DFT results

Ga2F3 [C2/m]; GW (G₀W₀@r2SCAN); calculated band gap: 3.91 eV
tetragonal FePt2Ni [#123]; DFT (LDA); density of states within about 0.2 eV of the Fermi level: 1.085 states/eV per atom; mean Fermi velocity: 2.833 10⁵ m/s; spin polarisation near the Fermi level: -54.71 %; largest spin moment on one atom: 2.936 μB
cubic TaPd7 [#225]; DFT (PBEsol); formation energy: -0.27 eV/atom
cubic AlP [#216], in the AlAs lattice; DFT (PBEsol); electron effective mass: 0.34 m_e